Computed values

free-standing slab model of the (110) surface of polar orthorhombic Pmn2_1 HfO2 containing 4 cation layers, bare slab, Miller indices for a 3.4 × 5.1 × 3.8 Å cell / r2SCAN+rVV10 (remark: not checked against measurements; the k-mesh can miss a band edge) / depth of the bulk conduction band minimum below the mean vacuum level of the two faces 2.90 eV
a free-standing (201) film of 8 cation layers cut from antipolar orthorhombic (Pbca) Hf0.5Zr0.5O2, indexed on a 10.0 × 5.2 × 5.1 Å cell, Hf and Zr in alternate planes, bare / one-shot HSE06 on r2SCAN+rVV10 orbitals and geometries (remark: not checked against measurements; the k-mesh can miss a band edge) / depth of the bulk conduction band minimum below the mean vacuum level of the two faces 1.54 eV
vacuum-separated ZrO2 (100) slab containing 6 cation planes and constructed from the antipolar orthorhombic structure (space group Pbca), indexed in a 10.1 × 5.3 × 5.1 Å basis, double-sided HCl adsorption, 2 per side per 27 Å² cell / one-shot HSE06 on r2SCAN+rVV10 orbitals and geometries (remark: not checked against measurements; sensitive to the arrangement of H; the k-mesh can miss a band edge) / depth of the bulk conduction band minimum below the mean vacuum level of the two faces 4.04 eV